With r2SCAN, we obtain for Al9NiLa [P63/mmc, No. 194] a real part of the dielectric constant at a wavelength of 633 nm of -19 and an imaginary part of the dielectric function at 633 nm of 34.
Calculations on In2Au3Ag2 [C2/m, No. 12] with r2SCAN yield a real part of the dielectric constant at a wavelength of 633 nm of -20 and an imaginary part of the dielectric function at 633 nm of 14.
Calculations on Zn4Cu4Ca3 [I-43m, No. 217] with r2SCAN yield a real part of the dielectric constant at a wavelength of 633 nm of -11 and an imaginary part of the dielectric function at 633 nm of 8.2.
Calculations on Ir5FeSc2B2 [P4/mbm, No. 127] with r2SCAN yield a real part of the dielectric constant at a wavelength of 633 nm of 15 and an imaginary part of the dielectric function at 633 nm of 26.
With r2SCAN, we obtain for Os2YbSi2 [I4/mmm, No. 139] a real part of the dielectric constant at a wavelength of 633 nm of 0.10 and an imaginary part of the dielectric function at 633 nm of 12.
With r2SCAN, we obtain for RuTiZr [Imma, No. 74] a real part of the dielectric constant at a wavelength of 633 nm of 1.4 and an imaginary part of the dielectric function at 633 nm of 27.
Calculations on PdGe3Te4 [Imm2, No. 44] with r2SCAN+rVV10 yield a real part of the dielectric constant at a wavelength of 633 nm of -20 and an imaginary part of the dielectric function at 633 nm of 31.
With r2SCAN, we obtain for Hf8C4N3 [C2/m, No. 12] a real part of the dielectric constant at a wavelength of 633 nm of 0.10 and an imaginary part of the dielectric function at 633 nm of 15.
With r2SCAN, we obtain for SrCa2Mg2In2 [R-3m] a real part of the dielectric constant at a wavelength of 633 nm of -3.4 and an imaginary part of the dielectric function at 633 nm of 19.
With r2SCAN, we obtain for Hg3FrF9 [P6/mmm, No. 191] a real part of the dielectric constant at a wavelength of 633 nm of 0.20 and an imaginary part of the dielectric function at 633 nm of 0.19.
With r2SCAN, we obtain for IrTaY [Imma, No. 74] a real part of the dielectric constant at a wavelength of 633 nm of 1.4 and an imaginary part of the dielectric function at 633 nm of 23.
With r2SCAN, we obtain for BiAuPt [F-43m, No. 216] a real part of the dielectric constant at a wavelength of 633 nm of -0.35 and an imaginary part of the dielectric function at 633 nm of 16.
Calculations on ZnCaBa2 [P4/mmm, No. 123] with r2SCAN yield a real part of the dielectric constant at a wavelength of 633 nm of -7.9 and an imaginary part of the dielectric function at 633 nm of 7.7.
Calculations on IrRhSrB2 [I-4m2, No. 119] with r2SCAN yield a real part of the dielectric constant at a wavelength of 633 nm of 4.1 and an imaginary part of the dielectric function at 633 nm of 11.
Calculations on Ga3Zr5Hf [P63/mcm, No. 193] with r2SCAN yield a real part of the dielectric constant at a wavelength of 633 nm of 6.2 and an imaginary part of the dielectric function at 633 nm of 20.
Calculations on Tc2Sr2Si2C [C2/m, No. 12] with r2SCAN yield a real part of the dielectric constant at a wavelength of 633 nm of 4.6 and an imaginary part of the dielectric function at 633 nm of 15.
With r2SCAN, we obtain for Ga4CuIr3Y2 [P-4m2, No. 115] a real part of the dielectric constant at a wavelength of 633 nm of -6.1 and an imaginary part of the dielectric function at 633 nm of 15.
Calculations on Ca2Ni3AlGe4 [P-4m2] with r2SCAN yield a real part of the dielectric constant at a wavelength of 633 nm of -2.9 and an imaginary part of the dielectric function at 633 nm of 10.
Calculations on SrAg9Bi2 [R-3m] with r2SCAN yield a real part of the dielectric constant at a wavelength of 633 nm of -13 and an imaginary part of the dielectric function at 633 nm of 16.
With r2SCAN, we obtain for GaAu4La5 [P4/mmm, No. 123] a real part of the dielectric constant at a wavelength of 633 nm of -7.1 and an imaginary part of the dielectric function at 633 nm of 18.
Calculations on Ca2Au3Zn [Pmm2] with r2SCAN yield a real part of the dielectric constant at a wavelength of 633 nm of -8.3 and an imaginary part of the dielectric function at 633 nm of 11.
With r2SCAN, we obtain for Ga2Cu9La3 [Immm, No. 71] a real part of the dielectric constant at a wavelength of 633 nm of -8.9 and an imaginary part of the dielectric function at 633 nm of 17.
Calculations on RhCa2P [Amm2, No. 38] with r2SCAN yield a real part of the dielectric constant at a wavelength of 633 nm of 6.1 and an imaginary part of the dielectric function at 633 nm of 16.
With r2SCAN+rVV10, we obtain for Zr2InS4 [P2/m, No. 10] a real part of the dielectric constant at a wavelength of 633 nm of 7.4 and an imaginary part of the dielectric function at 633 nm of 3.6.
With r2SCAN, we obtain for Sn3PtMg4 [P4/mmm, No. 123] a real part of the dielectric constant at a wavelength of 633 nm of -25 and an imaginary part of the dielectric function at 633 nm of 14.
Calculations on AuPd2Sb [Fm-3m, No. 225] with r2SCAN yield a real part of the dielectric constant at a wavelength of 633 nm of 1.7 and an imaginary part of the dielectric function at 633 nm of 17.
With r2SCAN, we obtain for Mg3La4 [I4/mmm, No. 139] a real part of the dielectric constant at a wavelength of 633 nm of -13 and an imaginary part of the dielectric function at 633 nm of 20.
Calculations on Cu9S8 [Fm-3m, No. 225] with r2SCAN yield a real part of the dielectric constant at a wavelength of 633 nm of -1.7 and an imaginary part of the dielectric function at 633 nm of 2.5.
With r2SCAN, we obtain for Pr3Ni4Ge4 [Immm] a real part of the dielectric constant at a wavelength of 633 nm of -3.4 and an imaginary part of the dielectric function at 633 nm of 13.
With r2SCAN, we obtain for Ir2W [Cmcm, No. 63] a real part of the dielectric constant at a wavelength of 633 nm of 1.4 and an imaginary part of the dielectric function at 633 nm of 32.
Calculations on Ti4Sn2N [Pbam] with r2SCAN yield a real part of the dielectric constant at a wavelength of 633 nm of 1.8 and an imaginary part of the dielectric function at 633 nm of 19.
With r2SCAN, we obtain for NiAs-type CrSe [P63/mmc] a real part of the dielectric constant at a wavelength of 633 nm of -0.18 and an imaginary part of the dielectric function at 633 nm of 3.8.